{"compound": "quartz-type GeO2", "system": "pair made of an aluminum substitutional on germanium and a silicon substitutional on germanium, charge +1, spin 1, about C1 symmetry, nucleus: Si with 4 O at 1.60 to 1.70 Å, part of the defect, 4.53 Å from the atom with the most spin", "method": "r²SCAN on HSE06 geometries", "remark": "the isotropic part lacks core polarization", "²⁹Si isotropic hyperfine coupling constant [MHz]": 13.9, "axial spin-dipolar term b of the ²⁹Si A-tensor (A∥ = a_iso + 2b) [MHz]": -0.23}
{"compound": "4H-CSi", "system": "pair made of an arsenic substitutional on silicon and a chlorine substitutional on carbon, 4H polytype, charge +1, spin 1/2, on the hexagonal site of C and the hexagonal site of Si, about Cs symmetry, nucleus: Si with 4 C at 1.89 to 1.90 Å, 2.65 Å from the atom with the most spin", "method": "PBEsol on HSE06 geometries", "remark": "the isotropic part lacks core polarization", "²⁹Si isotropic hyperfine coupling constant [MHz]": -0.88, "axial spin-dipolar term b of the ²⁹Si A-tensor (A∥ = a_iso + 2b) [MHz]": -1.47}